Simulation summary

We ran dielectric-dependent range-separated hybrid r2SCAN on As on W's site in free-standing monolayer 2H-WS2 and found that its stable charge state, max. is 1 e and its lowest thermodynamically stable charge state is -1 e. When Si on Sn's site in free-standing monolayer SnO is calculated with DFT-HSE06, the stable charge state, max. is 2 e and the lowest thermodynamically stable charge state is -1 e. When substitutional Mg on the Bi site in alpha-bismuth selenide is calculated with DD-RSH-CAM (remark: this method missed its lab check), the most positive stable charge is 0.00 e and the lowest stable defect charge state is -1 e. When substitutional Re on the Al site in ordered In<sub>0.25</sub>Al<sub>0.75</sub>As [#215] (ordered phase of the alloy) is calculated with DD-RSH-CAM (remark: a charge may not be stable), the most positive stable charge is 2 e. When substitutional vanadium on the Zn site in sphalerite (zinc sulfide) is calculated with DD-RSH-CAM (remark: this method missed its lab check), the most positive stable charge is 1 e and the lowest stable defect charge state is 0.00 e. We ran DD-RSH-CAM on substitutional Cl on the As site in ordered AlSb<sub>0.75</sub>As<sub>0.25</sub> [#215] (ordered phase of the alloy) and found that its most positive stable charge is 2 e and its lowest stable defect charge state is 0.00 e. We ran r2SCAN with HSE06 band edges on Ce on Mg's site in MgZnO2 [Pmc21] (an ordered alloy) (remark: a further charge may be stable; not checked against measurements) and found that its most positive stable charge is 2 e and its lowest stable defect charge state is 0.00 e. We ran DFT-HSE06 on Ga on Pb's site in galena (PbS) [Fm-3m] (remark: a charge may not be stable; a further charge may be stable; this method missed its lab check) and found that its most positive stable charge is 1 e and its lowest stable defect charge state is -1 e.